{"compound": "zabuyelite (Li2CO3)", "space_group": "C2/c", "system": "holes", "method": "HSE06 + spin-orbit coupling", "remark": "The holes are so heavy that they may hop rather than move in bands, which the calculation assumes", "600 K Seebeck coefficient when doped to 1e+18 carriers per cubic centimeter [uV/K]": 862, "600 K Seebeck coefficient when doped to 1e+19 carriers per cubic centimeter [uV/K]": 663, "600 K Seebeck coefficient when doped to 1e+20 carriers per cubic centimeter [uV/K]": 464, "600 K Seebeck coefficient when doped to 1e+21 carriers per cubic centimeter [uV/K]": 265}
{"compound": "Lu2(CN2)3", "space_group": "R-3c", "method": "r²SCAN", "low-frequency dielectric constant": 8.4}
{"compound": "SrCu2As2", "space_group": "I4/mmm", "method": "r²SCAN", "remark": "has imaginary modes; without LO-TO splitting", "top zone-centre optical mode [cm⁻¹]": 190}
{"compound": "Sr2MgBi2", "space_group": "Cmc21", "system": "electrons", "method": "r²SCAN + spin-orbit coupling", "remark": "The undoped crystal's own electrons and holes change the coefficient by 10 μV/K or more up to 10¹⁸ per cm³ at 600 K and up to 10¹⁹ at 900 K, and the second set's often at heavier doping and lower temperature too. Those values hang on the gap, and on giving electrons and holes the same relaxation time. r2SCAN usually makes a gap too narrow. HSE06 gives these bands a gap of 0.47 eV", "max. power factor/τ (T = 300 K) [×10¹⁰ W/(m K² s)]": 4.6, "max. power factor/τ (T = 600 K) [×10¹⁰ W/(m K² s)]": 11, "max. power factor/τ (T = 900 K) [×10¹⁰ W/(m K² s)]": 20}
{"compound": "Al2SiO5", "space_group": "Pnnm", "method": "r²SCAN", "hole Fröhlich mass [m_0]": 4.1, "Fröhlich-model mass m* of conduction electrons [m_0]": 0.47}
{"compound": "orthorhombic bismuth selenide", "system": "temp. 300 K", "method": "r²SCAN+rVV10", "phonon frequency below which 50% of the heat is carried [cm⁻¹]": 24, "phonon frequency below which 90% of the heat is carried [cm⁻¹]": 82}
{"compound": "Cs8Ta6O19", "space_group": "I4/m", "system": "at 300 K", "method": "r²SCAN", "100 × F_cubic/F_harmonic at classical thermal displacements": 16, "percentage contribution of four-phonon processes to the scattering of heat-carrying phonons": 15, "percentage contribution of tunneling to thermal conductivity": 30}
{"compound": "wurtzite gallium arsenide", "system": "hole-type charge carriers", "method": "HSE06 + spin-orbit coupling", "highest power factor normalised by the relaxation time at 300 K with a Seebeck coefficient of magnitude no less than 100 microvolts per K [×10¹⁰ W/(m K² s)]": 3.7, "highest power factor normalised by the relaxation time at 600 K with a Seebeck coefficient of magnitude no less than 100 microvolts per K [×10¹⁰ W/(m K² s)]": 12, "highest power factor normalised by the relaxation time at 900 K with a Seebeck coefficient of magnitude no less than 100 microvolts per K [×10¹⁰ W/(m K² s)]": 29}
{"compound": "Sm2Sn2O7", "space_group": "Fd-3m", "method": "r²SCAN", "volume per atom [Å3/atom]": 13.2}
{"compound": "Al2Se2S", "space_group": "Imm2", "method": "r²SCAN+rVV10 and r²SCAN", "elastic tensor component C44 [GPa]": 28.3, "elastic tensor component C55 [GPa]": 29.6, "elastic tensor component C66 [GPa]": 10.8}
{"compound": "PbLi3KO4", "space_group": "P-1", "system": "electron carriers", "method": "HSE06 + spin-orbit coupling", "300 K Seebeck coefficient when doped to 1e+18 carriers per cubic centimeter [uV/K]": -410, "300 K Seebeck coefficient when doped to 1e+19 carriers per cubic centimeter [uV/K]": -219, "300 K Seebeck coefficient when doped to 1e+20 carriers per cubic centimeter [uV/K]": -73}
{"compound": "AgXe2F10P", "space_group": "I4/mcm", "system": "hole-type charge carriers", "method": "r²SCAN + spin-orbit coupling", "max. power factor/τ (T = 300 K) [×10¹⁰ W/(m K² s)]": 18, "max. power factor/τ (T = 600 K) [×10¹⁰ W/(m K² s)]": 29, "max. power factor/τ (T = 900 K) [×10¹⁰ W/(m K² s)]": 35}